Simulation summary

Compound	Functional	Remark	Adsorption energy relative to the free atom (negative = bound) [eV]
a single Ru adatom on Cu(110) under 3% of biaxial tension	RPBE	the same calculation in r2SCAN+rVV10 missed its lab check on metal adatoms; the adatom is metastable, as it's lower once it enters or rearranges the surface	-3.703
a single Ru adatom on one layer of pseudomorphic Pd on W(110)	r2SCAN+rVV10	this method missed its lab check on metal adatoms; the added element's arrangement is assumed	-3.596
single W adatom on Cl-covered Ru(0001) (θ_Cl = 0.25 ML)	r2SCAN+rVV10	this method missed its lab check on metal adatoms; the adatom is metastable, as it's lower once it enters or rearranges the surface; the slab's magnetism may be an artefact; the added element's arrangement is assumed	-7.156
single Cu adatom on the Ta_0.75Mo_0.25 top layer of Ta(110)	RPBE	the same calculation in r2SCAN+rVV10 missed its lab check on metal adatoms; the added element's arrangement is assumed	-3.176